formula, symmetry, system, functional, remark, result, expt.
Fe-Al compound Fe5Al, P4/mmm, "Si at the Al position (Si_{Al}), 1 of 4 replaced", r2SCAN meta-GGA, doubtful: it relaxed to a cell whose proportions differ from the given one's by over 8%, DOS within ~0.4 eV of EF 0.575 states/eV per atom; spin polarization around the Fermi energy -44.83 %; net magnetic moment of the simulation cell (spin only) 50.25 μB; largest atomic spin magnetic moment 2.843 μB, -
silver(I) nitrate, P21212, -, DFT-LDA, doubtful: it includes the strain energy of another functional's geometry, formation energy from the elements -0.47 eV/atom, AgNO3 (Pbca): formation enthalpy -124.4 kJ/mol (298 K)
Ga2Al4As5Sb, R3, "Cd substituting for Al (next to 4 As), 1 in 16", HSE06 hybrid DFT, -, calculated largest spacing between adjacent energy levels near the Fermi level 1.391 eV; calculated E_gap (HOMO-LUMO) 0.000 eV, -
(100)-oriented ordered Hf0.5Zr0.5Zn2 surface, Immm, 6.4 Å slab, HSE06 hybrid DFT, doubtful: it includes the strain energy of another functional's geometry, surface energy σ 1.75 J/m², -
Au-Ag-In compound AuAgIn, I4mm, "(110) surface, 12.6 Å slab", r²SCAN+SOC, doubtful: it includes the strain energy of another functional's geometry, surface energy σ 0.50 J/m², -
SnGe3Si10, R3m, "C at the Si position (C_{Si}) (site 7 of 10), 1 of 30 replaced", r²SCAN+SOC, doubtful: it includes the strain energy of another functional's geometry, energy of substitution 1.73 eV, -
Sc3Pd2Zn3, P-62m, -, MACE-MPA-0 (machine-learned potential), -, bulk elastic modulus 74 GPa, -
hafnium titanium nickel silicide (Hf2TiNi4Si4), Immm, -, DFT-LDA, -, DOS within ~0.4 eV of EF 0.437 states/eV per atom, -
ordered HfSb0.25As0.5P0.25, P-6m2, "In at the Sb position (In_{Sb}), 1 of 4 replaced", GGA-PBEsol, -, DOS within ~0.4 eV of EF 0.368 states/eV per atom, -
Nb-Ni-Al compound Nb2NiAl3, P63/mmc, -, PET-OMat-S (machine-learned potential), -, formation energy from the elements -0.51 eV/atom, -
β-gallium(II) sulfide, P63/mmc, "Hf at the Ga position (Hf_{Ga}), 1 of 16 replaced", r²SCAN+D3(BJ)-ATM, -, net magnetic moment of the simulation cell (spin only) 1 μB; largest atomic spin magnetic moment 0.267 μB, -
Sr-Mg-Pd-Zn compound SrMgPdZn, R3m, "neutral Pd-on-Mg antisite defect (Pd_{Mg}), 32-atom supercell, referenced to the pure elements", BEEF-vdW, doubtful: it includes the strain energy of another functional's geometry, E_form -0.55 eV, -